Simulation summary

gallium monoselenide, freestanding sheet, 180°-twisted bilayer, Se-on-Se stacking; r2SCAN+D3(BJ); electron affinity 3.73 eV
Sb2S2Te, freestanding sheet, bilayer, 0° twist, S atop S; DFT-LDA; electron affinity 5.08 eV